Calculated properties

[hybrid DFT (HSE06)] interstitial H in amorphous In-Ga-Zn-O with an In:Ga:Zn atomic ratio of 1:1:2, structure 4, 162 atoms per cell, EF = EC, μ = ½E(H₂) (remark: a learned potential made the glass; the activation energy is too high, to judge by measurements): ΔEf(min) + ΔEm(long-range) for charge state +1 = 0.15 eV
[B3LYP-D4/C-PCM] fourth intermediate in the aqueous cleavage of the Si-N bond of Si(NH2)2(OH)-NHSiH3 (a cluster model of silicon nitride) by OH⁻, 6 further explicit waters, etchant at 1 mol/L, associative path; at this point: adduct: d(Si–N) for the bond to the leaving group = 2.056 Å